At the r2SCAN+D3(BJ) level, a sheet of AsP3 (Pm) (2 layers) (remark: doubtful) shows an ionization potential of 5.46 eV.

At the HSE06 hybrid DFT level, a (001) slab of NiSiO3 (C2/c) (4.9 Å thick layer) (remark: doubtful: the cells may differ in a second way, such as a distortion that only some of them made, so their differences needn't come from the stated change) shows an ionization potential of 7.03 eV.

According to GAM, a (100) slab of CdHg4STe4 (Imm2) (4.5 Å thick layer) has an ionization potential of 5.12 eV.

At the HSE06 hybrid DFT level, a (11-20) slab of InMnGaF6 (P312) (8.1 Å thick layer) shows an ionization potential of 7.06 eV.

According to GGA-PBEsol, a (10-11) film of SrO (about 15 Å thick) has an ionization potential of 4.48 eV.

At the r2SCAN meta-GGA level, a (110) slab of Rb3TaSe2Po2 (Fmm2) (12.7 Å thick layer) shows an ionization potential of 4.97 eV.

At the GGA-PBEsol level, a (110) slab of BaAu2Si (I41/amd) (3.8 Å thick layer) shows an ionization potential of 3.61 eV.

According to DFT-LDA, a (001) slab of CdGa2SnO6 (C2/c) (11.1 Å thick layer) has an ionization potential of 6.46 eV.

According to r2SCAN meta-GGA, a (100) slab of USbSe (P4/nmm) (4.1 Å thick layer) has an ionization potential of 4.48 eV.

At the GGA-PBEsol level, a (100) slab of LaAuO3 (P21/m) (15.3 Å thick layer) shows an ionization potential of 4.23 eV.

According to HLE16, a (0001) slab of RbMo3Se3 (P63/m) (4.5 Å thick layer) has an ionization potential of 5.02 eV.

According to r2SCAN+rVV10, a (100) slab of Ca2SnO4 (Pbam) (11.5 Å thick layer) has an ionization potential of 5.82 eV.

At the HSE06 hybrid DFT level, a (10-11) slab of Zr2N2Se (P63/mmc) (6.1 Å thick layer) shows an ionization potential of 6.42 eV.

At the HSE06 hybrid DFT level, a (010) slab of KCaBrI2 (P21/m) (9.2 Å thick layer) shows an ionization potential of 6.83 eV.

At the HSE06 hybrid DFT level, a (101) slab of rutile VO2 (4.8 Å thick layer) (remark: doubtful: the cells may be in different spin or electronic states, so their differences needn't come from the stated change) shows an ionization potential of 6.30 eV.

At the r2SCAN meta-GGA level, a (11-20) slab of FrZnBi (P-6m2) (7.0 Å thick layer) shows an ionization potential of 3.55 eV.